r²SCAN+rVV10 predicts that the reaction C5H9O2* + H2O → tBuCOOH + OH* at a full inhibitor layer of pivalic acid (bound by tBuCOOH + OH* → C5H9O2* + H2O; 3.3 per nm²) on a-HfO$_{2}$ slab with 6.7 surface OH per nm² (1.19 nm² periodic slab model) (remark: one patch of a glass that a learned potential made) has a Bader charge on the reacting Hf atom in the transition state of 2.73 e and a Bader charge on the reacting C atom in the transition state of 1.68 e.